DFT results

Q: What does HSE06 on r2SCAN geometries give for an O atom (bonded to 1 In, 2 Ga and 1 Zn; 2.82 Å from the defect) at an O vacancy (charge +2; the missing O was bonded to 2 In, 1 Ga and 1 Zn; nearest metals In at 2.3 Å, Zn at 2.4 Å, In at 2.4 Å, Ga at 2.7 Å and Zn at 3.2 Å) in a-InGaZnO4 obtained at a quenching rate of 3 K ps⁻¹ (remark: such values missed their lab check; a learned potential made the glass)?
A: The C_Q (e²qQ/h) of ¹⁷O is -3.65 MHz.